First-principles data

* TiWN (Imma): PBEsol+DMFT largest lasting magnetic moment of any d shell in the paramagnetic regime 0.097 Bohr magnetons, largest instantaneous d-shell magnetic moment 1.513 Bohr magnetons, quasiparticle mass renormalisation 1.094
* orthorhombic FeSe$_{2}$, at 8 GPa: PBEsol+DMFT largest lasting magnetic moment of any d shell in the paramagnetic regime 0.000 Bohr magnetons, largest instantaneous d-shell magnetic moment 1.474 Bohr magnetons
* Ti2Se (P63/mmc), -3.6% biaxial strain in the (0001) plane: PBEsol+DMFT largest lasting magnetic moment of any d shell in the paramagnetic regime 0.112 Bohr magnetons, largest instantaneous d-shell magnetic moment 1.628 Bohr magnetons, quasiparticle mass renormalisation 1.197
* WVN (C2/m): PBEsol+DMFT largest lasting magnetic moment of any d shell in the paramagnetic regime 0.206 Bohr magnetons, largest instantaneous d-shell magnetic moment 1.798 Bohr magnetons, quasiparticle mass renormalisation 1.224